Computed values

At the r²SCAN level, BeAsP [P41212] (remark: the doped crystal may be unstable) shows an e-ph coupling parameter for 0.1 doped holes per atom using the r²SCAN functional of 1.18, a r2SCAN logarithmically averaged phonon energy ħω_log at a doping of 0.1 holes per atom of 17.9 meV, a r2SCAN superconducting transition temperature from anisotropic theory with 0.1 holes per atom of 21.8 K and a SC transition temperature (r2SCAN, hole-doped, 0.1 h⁺/atom) of 20.0 K.